Calculated properties

- As3P(10-11) in R-3m, 10.8 Å thick: DFT-PBEsol specific surface energy 0.34 J m-2
- MgZnSi2O6 in R3: DFT-PBE lattice parameter along the a axis 4.794 Å, c 13.87 Å
- TiHfCN(11-20) in R3m, 9.4 Å thick: vdW-DF-cx (remark: doubtful: it includes the strain energy of another functional's geometry) specific surface energy 3.70 J m-2
- VSe2 (vanadium diselenide) in P-3m1, nanosheet, number of layers: 1: PBE+D3(BJ) formation enthalpy -0.57 eV/atom